Simulation summary

r2SCAN+U+rVV10 run on CrN₆H₁₈I₇ (C2/m, monoclinic) finished: electron DOS effective mass = 5.7 m₀, effective density of states in the conduction band at 300 K = 3.4e+20 cm^-3, splitting between the lowest CB and the next like-spin CB = 0.22 eV, separation between the spin-up and spin-down conduction band minima = 0.01 eV, m_h* = 2.0 m₀, m*_DOS,h = 3.2 m₀
r2SCAN meta-GGA run on Ba₄CuAu₃ (Pmm2, orthorhombic) finished: ε_2 at 0.5 eV excluding the intraband (Drude) term = 29, ε_2 at 0.75 eV excluding the intraband (Drude) term = 24, ε_2 at 1 eV excluding the intraband (Drude) term = 18, ε_2 at 1.25 eV excluding the intraband (Drude) term = 19, ε_2 at 1.5 eV excluding the intraband (Drude) term = 15, ε_2 at 2 eV excluding the intraband (Drude) term = 7.1
r2SCAN meta-GGA run on Y₄SeS₃ (Pm3̄m, cubic) finished: g(E_F) = 0.46 per eV per atom
r2SCAN meta-GGA run on Y2Ag2Se3S (Cm) finished: band gap pressure coefficient = -10.5 meV/GPa, calculated V(dE_g/dV) = 0.65 eV, calculated direct-gap volume deformation potential a_V = 0.65 eV, bulk modulus = 61.6 GPa